SiH3Cl* → SiH3* + Cl* on the Ni-terminated (100) surface of δ-Ni2Si (b < a < c setting) with 5.7 CO/nm² preadsorbed, 1.05 nm² cell / rev-vdW-DF2 (remark: not checked against measurements; the layer rearranges into a higher form than its reference, and a lower one may exist; it may split as it lands) / reaction energy (each species adsorbed separately) 0.04 eV
the reactant complex of the gas-phase protolysis W(NH2)3F3 + NH3 → W(NH2)4F2 + HF, singlet / ωB97X-D3(BJ) / H-F distance (bond that the reaction forms) 2.26 Å / H-F Mayer bond order (bond that the reaction forms) 0.00
amorphous In-Zn oxide (In:Zn = 2:1), O atom (bonded to 3 In at 2.08 to 2.18 Å), defect-free, quenched sample 8 / r2SCAN with semicore states (remark: such values missed their lab check; a learned potential made the glass) / quadrupole coupling C_Q of ¹⁷O 3.11 MHz
amorphous oxide with a metal composition of In:Ga:Zn = 10:1:1, O atom (bonded to 3 In and 1 Zn; 3.38 Å from the defect) at an O vacancy holding one H (charge +1; as H on metal; the missing O was bonded to 4 In; nearest metals In at 2.1 Å, In at 2.1 Å, In at 2.5 Å, In at 2.9 Å and Zn at 3.7 Å) / r2SCAN meta-GGA (remark: such values missed their lab check; a learned potential made the glass) / quadrupole coupling C_Q of ¹⁷O -1.67 MHz / field-gradient asymmetry η 0.67
Si32P4O74 model of phosphosilicate glass with one phosphorus atom per eight silicon atoms, reaction P-O + HBr → P-Br + H-O of one molecule with one P-O bond, at one 1.54 Å bond picked as typical, with the attacked P bonded to 4 O, and the leaving O to 1 P and 1 Si at an angle of 157° to the bond / PBE0-D3(BJ) on r2SCAN+rVV10 geometries (remark: the same calculation in r2SCAN+rVV10 missed its lab check on reaction energies; the glass is a bond-switching model) / reaction energy (from the free gas and the empty glass, negative if favourable) 1.10 eV
Si2H6* → SiH3SiH2* + H*, Ru(10-15), 2.4 Me-amd nm⁻² precoverage, 1.69 nm² cell, Me-amd: N,N'-dimethylacetamidinate / harmonic transition-state theory on RPBE//rev-vdW-DF2 (remark: an adsorbate has partly split; an adsorbed state may be short-lived) / log10 of the backward rate constant in s⁻¹ (300 °C, per site at unit coverages) 10.2
β-Si3N4(0001) with 6.0 NH2 and 6.0 NH per nm², reaction N-SiH(NH2)(NMe2)* + NH3 → N-SiH(NH2)2* + HNMe2 (co-reactant's ligand exchange; following N-H* + SiH(NMe2)3 → N-SiH(NMe2)2* + HNMe2 and then N-SiH(NMe2)2* + NH3 → N-SiH(NH2)(NMe2)* + HNMe2; the grafted Si is bonded to one NH of the surface), 1.50 nm² cell / transition-state theory on HSE06-D3(BJ)//r2SCAN+rVV10 with a CCSD(T) cluster correction (remark: r2SCAN+rVV10 missed its lab check on barriers) / log10 of the rate constant of crossing the barrier in s⁻¹ (from the adsorbed state, 300 °C) -2.0 / log10 of the rate constant of crossing the barrier in s⁻¹ (from the adsorbed state, 400 °C) -0.1
(La, W)-codoped t-HfO2 (P42/nmc) with dopants on 6.25% and 3.12% of cation sites, respectively, stress-free, one quasi-random Hf29La2WO64 cell / r2SCAN+rVV10 (remark: the tetragonal cell is distorted, and is tetragonal only on average) / mean Born effective charge of La 4.27 e / mean Born effective charge of Hf 5.27 e / mean Born effective charge of W 6.32 e / mean Born effective charge of O -2.62 e
hydroxylated monoclinic HfO2(001) at a bridging-OH density of 7.6 nm⁻², ordered monolayer of the silanetriol C10H7F17O3Si (O-H* + R-Si(OH)3 → O-Si(OH)2R* + H2O, R = 1H,1H,2H,2H-perfluorodecyl), 3.79 molecules per nm², 1 per cell / BEEF-vdW on rev-vdW-DF2 geometries (remark: not checked against measurements; the silanes aren't cross-linked) / reaction energy per molecule (from the uncoated surface and the gas, negative if favourable) -1.45 eV
rutile GeO2 (P42/mnm), interstitial Pd / HSE06 hybrid DFT (remark: a lower state may be missing; less sure for a partly filled d or f shell; the host's gap may be too narrow; this method missed its lab check) / transition level above valence band (+4/+3) 0.55 eV / transition level below conduction band (+4/+3) 3.23 eV / transition level above valence band (+3/+2) 1.59 eV / transition level below conduction band (+3/+2) 2.18 eV / transition level above valence band (+2/+1) 2.61 eV / transition level below conduction band (+2/+1) 1.16 eV
clean Ir(111) surface, band of the bend of IrH bonded to 9 Ir (2 modes per cell) at the reacting site before the step Cl* + H* → HCl (earlier: HCl dissociates at a bond to H), 1.0 nm² cell / rev-vdW-DF2 (remark: not checked against measurements) / infrared intensity (per cell, field normal to the surface) 0.1 km/mol
beta-Ga2O3 (C2/m), Be on Ga's site next to Zn on Ga's site, in its lowest form at each charge / HSE06 hybrid DFT (remark: the pair may not be bound; the supercell may bias an open shell's anisotropy; its two charges lie on unlike sites or axes; not checked against measurements) / transition level above the valence band top at a hydrostatic volume change of -1.5% (-1/-2) 1.836 eV / transition level above the valence band top at a hydrostatic volume change of +1.5% (-1/-2) 1.804 eV / transition level above the valence band top at -2% biaxial strain in the (001) plane (-1/-2) 1.879 eV / transition level above the valence band top at +2% biaxial strain in the (001) plane (-1/-2) 1.652 eV / transition level above the valence band top at -1% strain under uniaxial stress along [100] (-1/-2) 1.831 eV / transition level above the valence band top at +1% strain under uniaxial stress along [100] (-1/-2) 1.810 eV
near-interfacial oxygen vacancy in the GeO2/Ge(001) system, 1.9 Å into the amorphous GeO2 from interface 1, total charge 0, reaction: Ge-Ge + H2O → Ge-OH + H-Ge / r2SCAN meta-GGA (remark: one path at one site in one model; may include a change elsewhere in the stack; the products have a lower arrangement; not checked against measurements) / reverse barrier 0.99 eV / reaction energy (final less initial state) 0.66 eV
Ga substituted at the W position in non-crystalline Ta40W35Si25, mean over sites / PBEsol on r2SCAN geometries (remark: not checked against measurements; a learned potential made the glass; only 1 site gave a value; sites were chosen for an easy hop of the host's atom) / binding energy to a neighbouring W vacancy (positive if they attract) 0.21 eV / barrier to hop into a neighbouring W vacancy 1.84 eV / activation energy of the vacancy hop relative to W's own (barrier difference less binding) -1.11 eV
vacancy-compensated Ga-doped Hf0.5Zr0.5O2 in the antipolar Pbca structure, 12.5% Ga on cation sites, 3.12% V_O on O sites, clamped to the polar phase's (111) plane at -2% biaxial strain, in its own lowest orientation, one quasi-random Hf14Zr14Ga4O62 cell / r2SCAN meta-GGA (remark: not checked against measurements) / shortest edge of the pseudocubic cell 4.988 Å / middle edge of the pseudocubic cell 5.033 Å / longest edge of the pseudocubic cell 5.203 Å
bare Pt(111), ordered monolayer of the phosphonic acid C11H25O4P (R-PO(OH)2 → RPO3H* + ½ H2, R = 11-hydroxyundecyl), 5 molecules per nm², 1 per cell / r2SCAN+rVV10 on rev-vdW-DF2 geometries (remark: not checked against measurements; includes a rearrangement of the surface) / reaction energy per molecule (from the uncoated surface and the gas, negative if favourable) -2.03 eV
bixbyite yttrium oxide, Cu_{Y} center, charge +2, spin 1, on the Y site with 6 O at a mean 2.28 Å, about C1 symmetry, nucleus: O with 4 Y at 2.24 to 2.33 Å, 2.8 Å from the atom with the most spin / r2SCAN on HSE06 geometries (remark: a lower, rearranged state exists; in a test radical the isotropic part was over 25% off the all-electron value) / isotropic ¹⁷O hyperfine coupling a -4.17 MHz / axial ¹⁷O hyperfine coupling b (A∥ = a + 2b) -5.29 MHz
hexagonal boron nitride, B_{N}-Al_{B}, at the measured lattice, charge +3, spin 1/2, about Cs symmetry, nucleus: N with 3 B at 1.43 to 1.49 Å, 3.17 Å from the atom with the most spin, mean of 2 alike / HSE06 hybrid DFT / net p spin on the atom (in its PAW sphere) 0.016 electrons
an N dangling bond (backed by three Ga) with added F near the interface of Si3N4 on the polar faces of GaN, 1.0 Å into the GaN from interface 2, the N face, (000-1), of GaN against Si3N4 / r2SCAN meta-GGA (remark: one site in one model; a lower structure may be missing; the passivant doesn't stay bonded at the defect; the defect moves or rebonds away from this site; a nearby site is lower; a lower state of another sort isn't counted; its depth differs with its charge; the same calculation in HSE06 missed its lab check) / transition level above valence band of GaN (0/-1) 0.31 eV
Zn2SnO4 (P4122) with Mo on 6.25% of the Sn sites (7.7×10²⁰ cm⁻³), periodic array of neutral dopants, at the undoped r2SCAN lattice, no spin-orbit coupling / TASK on r2SCAN geometries (remark: not checked against measurements) / band velocity relative to the undoped band's (corrected for the array's band folding, conduction band, at the level that one electron per dopant would reach) 0.98 / spectral weight kept by the unfolded band (conduction band, at the level that one electron per dopant would reach) 96 % / share of the band on Mo (conduction band, at the level that one electron per dopant would reach) 0.8 % / share of the band on the replaced atom before doping (conduction band, at the level that one electron per dopant would reach) 1.5 %
cubic scandium oxide, Cl_{i} diffusion, path: the lowest for long-range travel, charge +1 / r2SCAN meta-GGA (remark: a rival form or path lies close; it may have changed its form; not checked against measurements) / migration barrier at -2% biaxial strain in the (001) plane in the most favourable orientation 1.575 eV
vitreous GeSe, reaction Ge-Ge + H2S → Ge-SH + H-Ge of one molecule with one Ge-Ge bond, at one 2.72 Å bond picked as typical, with the attacked Ge bonded to 2 Se and 1 Ge, and the leaving Ge to 2 Se and 2 Ge at angles of 114°, 115° and 127° to the bond / r2SCAN on r2SCAN+rVV10 geometries (remark: not checked against measurements; a learned potential made the glass; other bonds change too; includes a lasting rearrangement of the glass) / energy of the molecule beside the bond before it reacts (relative to the free gas and the empty glass) 1.26 eV
Ta45N30O25 in amorphous form, melt-quenched, atoms at rest / LDA + Kubo-Greenwood on PBEsol geometries (remark: the same calculation in r2SCAN missed its lab check on glasses; the true value may be far higher, owing to localization; a learned potential made the glass) / residual resistivity 494 μΩ cm
MgO (Fm-3m), Sn on Mg's site, net spin 0 μB at charge +2 and 1 μB at charge +1 / r2SCAN meta-GGA (remark: one charge is never the lowest (negative U)) / mass-weighted displacement ΔQ between the charge states (+2/+1) 1.31 amu^½ Å / largest displacement of an atom between the charge states (+2/+1) 0.13 Å
6-atom Al cluster on the bare TaC(100) surface, lowest form found, unreacted with the surface / r2SCAN+rVV10 (remark: this method missed its lab check) / binding energy per atom against isolated adatoms (positive if bound) 0.32 eV / energy per atom relative to the bulk metal 0.07 eV / binding energy per atom against free atoms (positive if bound) 3.67 eV / energy to split into adsorbed clusters of 4 and 2 atoms 0.10 eV / energy to split into adsorbed clusters of 3 and 3 atoms 0.32 eV
zirconium carbide (ZrC) (Fm-3m), Li_{Zr} center / PBEsol on r2SCAN geometries (remark: not checked against measurements) / solution energy (against bulk Li and bulk Zr) 6.31 eV
trimethylsilylated α-cristobalite SiO2(101) (2.4 OSiMe3/nm², 2.4 OH/nm²), C atom (in a molecule with no bond to the surface; bonded to N and 2 C; C-N 1.37 Å, C-C 1.40 to 1.41 Å) of intact adsorbed benzotriazole, coverage 0.61 per nm² / r2SCAN ΔSCF on r2SCAN+rVV10 geometries (remark: its lab check passed, but had no case like this; one of several forms of this termination) / core-level C 1s binding energy (from the vacuum level of the adsorbate-free surface, calibrated to one measured line) 290.52 eV
diamond (carbon), Co_{C} center, charge -1, spin 1, about C3v symmetry, nucleus: C with 4 C at 1.52 to 1.55 Å, 3.91 Å from the atom with the most spin, mean of 6 alike / HSE06 hybrid DFT / isotropic ¹³C hyperfine coupling a 11.5 MHz / axial ¹³C hyperfine coupling b (A∥ = a + 2b) 1.20 MHz / net spin on the atom (in its Voronoi cell) 0.018 electrons / net s spin on the atom (in its PAW sphere) 0.003 electrons / net p spin on the atom (in its PAW sphere) 0.010 electrons
hexafluoroacetylacetone (enol) adsorbed on a free monolayer of WS2, coverage 0.72 per nm², intact / r2SCAN+rVV10 / shortest nonbonded distance from adsorbate C to surface S 3.36 Å / largest change in C-F bond length on adsorption 0.020 Å
luzonite Ga0.75Al0.25As (P-43m), Si_{i} center, an ordered alloy / HSE06 hybrid DFT (remark: a charge may not be stable; a lower state may be missing; the guest may have taken a host atom's site; a further charge may be stable; this method missed its lab check) / highest stable charge 4 e
AlH3F* + RuF4* → RuHF4* + AlH2F* step on the (110) surface of RuAl with mixed Al/Ru termination / harmonic transition-state theory on RPBE//rev-vdW-DF2 (remark: the path may rise further; only an estimate, as no saddle converged; further bonds break past the saddle) / log10 of the forward rate constant in s⁻¹ (200 °C, per site at unit coverages) 11.4 / log10 of the forward rate constant in s⁻¹ (300 °C, per site at unit coverages) 11.7 / log10 of the forward rate constant in s⁻¹ (400 °C, per site at unit coverages) 11.9 / log10 of the backward rate constant in s⁻¹ (300 °C, per site at unit coverages) 6.5
the gas-phase ligand exchange RhCl(CO)2 + Ga(CH3)3 → Rh(CH3)(CO)2 + Ga(CH3)2Cl / ωB97X-D3(BJ) / reaction entropy at 298 K and 1 bar 7.3 J/(mol K) / zero-point contribution to the reaction enthalpy 0.0 kJ/mol